First-principles data

Zr$_2$SiGeO$_8$ (I$\bar{4}$m2, #119) by PBEsol → highest zone-centre vibration of the computed cell 962.3 cm⁻¹, energy of mixing from ZrSiO4 and ZrGeO4 in the I41/amd structure 6.009 meV/atom
zircon-type VLuO$_4$ (I4$_1$/amd, #141) by HSE06 → highest zone-centre vibration of the computed cell 945.6 cm⁻¹
AlAuSeS (Pma2, #28) by HSE06+D3 → highest zone-centre vibration of the computed cell 492.6 cm⁻¹, energy of mixing from AuAlS2 and AuAlSe2 in the Pccm structure 1.948 meV/atom
TaZnNO$_2$ (I4/mcm, #140) by MACE-MPA-0+D3(BJ) (machine-learned potential) → highest zone-centre vibration of the computed cell 961.3 cm⁻¹
AlAuSe$_2$ (Pccm, #49) by vdW-DF3-opt1 → highest zone-centre vibration of the computed cell 426.4 cm⁻¹
α-WO$_3$ (P4/ncc, #130), +1% (001) biaxial strain by HSE06 (remark: doubtful) → highest zone-centre vibration of the computed cell 1105 cm⁻¹, energy relative to the unstrained cell 1.508 meV/atom, mean in-plane stress, positive in tension 2.444 GPa
In$_4$TlBr$_5$ (Immm, #71) by PBEsol → highest zone-centre vibration of the computed cell 102.8 cm⁻¹
ZnHg$_4$STe$_4$ (Cm, #8) by r2SCAN → highest zone-centre vibration of the computed cell 282.7 cm⁻¹